DFT results

L12 TaCo<sub>3</sub>, (111)-oriented surface, 4.1 Å thin film
functional: WC
work function: 4.9 eV

MoPtNi (Imm2, #44), (100)-oriented surface, 4.0 Å thin film
functional: DFT (PBE)
work function: 4.6 eV

FeB-type HfSi (Pnma), (100) surface, 13.7 Å film
functional: rev-vdW-DF2
work function: 3.1 eV

L11 AgSbTe<sub>2</sub>, (11-20)-oriented surface, 8.6 Å thin film
functional: DFT (PBEsol)
work function: 4.4 eV

W<sub>2</sub>Mo (Fmmm, #69), (010)-oriented surface, 6.7 Å thin film
functional: DFT (LDA)
work function: 4.8 eV

Li<sub>2</sub>RhGa (F-43m, #216), (110)-oriented surface, 6.3 Å thin film
functional: DFT (PBE)
work function: 3.7 eV

PbGe (F-43m), (110) surface, 11.4 Å film
functional: DFT (PBE)
work function: 4.3 eV

GeSe, Al substituting for Ge in a sheet, dopant: Al, 25%
functional: PW91
work function: 4.0 eV

Ni<sub>3</sub>Sn<sub>2</sub>Sb<sub>2</sub> (C2/m, #12), (001)-oriented surface, 5.1 Å thin film
functional: DFT (r2SCAN)
work function: 4.3 eV

NbSe<sub>2</sub>, 2D sheet
functional: DFT (PBE)
work function: 5.5 eV

NbWS<sub>4</sub> (Cm, #8), 2D sheet, 2L
functional: DFT (PBE)
work function: 6.0 eV

L10 PdPt, (101)-oriented surface, 6.8 Å thin film
functional: DFT (PBE)
work function: 5.5 eV

rock salt ZrN (Fm-3m, #225), (110)-oriented surface, 8.1 Å thin film
functional: rev-vdW-DF2
work function: 3.2 eV
measured: ZrN (Fm-3m): work function = 3.9 eV

ordered Hf<sub>0.5</sub>Ti<sub>0.5</sub>N (C2/m, #12), (010)-oriented surface, 4.6 Å thin film
functional: DFT (r2SCAN)
work function: 3.2 eV

SrLaCuO4 (I4mm), (100) surface, 9.5 Å film
functional: vdW-DF-cx
work function: 3.9 eV

CsMn2P2 (I4/mmm), (101) surface, 11.1 Å film
functional: DFT (LDA)
work function: 4.0 eV

WSTe (R3m, #160), 2D sheet, 4L
functional: DFT (LDA)
remark: doubtful
work function: 5.9 eV

Ni3S2 (R32), (0001) surface, 7.0 Å film
functional: r2SCAN+rVV10
work function: 5.4 eV

ordered Hf<sub>0.5</sub>Ti<sub>0.5</sub>GeSi (C2, #5), (100)-oriented surface, 4.4 Å thin film
functional: DFT (r2SCAN)
work function: 4.3 eV

Ta2PdSe6 (C2/m), sheet, 2 layers
functional: PBE+D3(BJ)
work function: 5.1 eV

orthorhombic NiGe, (100)-oriented surface, 8.0 Å thin film
functional: DFT (PBEsol)
work function: 4.7 eV

Nb2C, (10-10) film, about 8 Å thick, with Ti for the outermost Nb
functional: DFT (PBE)
work function: 3.1 eV

RuRh (R-3m, #166), (11-20)-oriented surface, 6.7 Å thin film
functional: DFT (PBE)
work function: 4.3 eV

delta-Ni<sub>2</sub>Si, (100)-oriented surface, 10.0 Å thin film
functional: DFT (PBE)
work function: 4.7 eV
measured: Ni2Si (Pnma): work function = 4.94 eV

ordered W<sub>0.5</sub>Mo<sub>0.5</sub>Te<sub>2</sub>, P substituting for Te (site 2 of 4) in a sheet, dopant: P, 12.5%
functional: DFT (PBE)
remark: doubtful
work function: 4.6 eV

NiAs-type CrSe, (10-10)-oriented surface, 9.8 Å thin film
functional: DFT (PBE)
remark: not the ground state
work function: 4.6 eV

WMo (Cmmm), (010) surface, 4.4 Å film
functional: DFT (PBEsol)
work function: 4.6 eV

BiSbSeTe<sub>2</sub>, Ti substituting for Bi in a sheet, 1 out of 4
functional: DFT (PBE)
remark: doubtful
work function: 4.1 eV

HfZrNbTe<sub>6</sub>, 2D sheet
functional: DFT (PBE)
work function: 4.6 eV

ordered Hf<sub>0.8</sub>Ti<sub>0.2</sub>N (I4/mmm, #139), (110)-oriented surface, 8.9 Å thin film
functional: RPBE
work function: 1.7 eV

FeB-type YNi (Pnma, #62), (010)-oriented surface, 4.1 Å thin film
functional: DFT (PBEsol)
remark: doubtful
work function: 3.2 eV

β-WP<sub>2</sub>, (010)-oriented surface, 22.3 Å thin film
functional: DFT (PBE)
work function: 5.0 eV